Simulation summary

| Formula | Case | Method | Remark | Bader charge of C (with the core hole, counting its charge) [e] | Adsorbate's gain of Bader electrons with the core hole (which overstates the charge transfer) |
|---|---|---|---|---|---|
| hydroxylated ($\bar{1}$11) facet of m-HfO$_2$ bearing 2.3 terminal and 2.3 bridging OH groups plus 2.3 adsorbed H$_2$O per nm² | C atom (bonded to 2 O and C) of intact adsorbed acetic acid, adsorbed at an areal density of 0.76/nm² | r2SCAN on r2SCAN+rVV10 geometries | at best metastable, as a reacted form is lower; less sure, as electrons probably drifted into a level that the hole pulls down | 0.43 | 0.30 |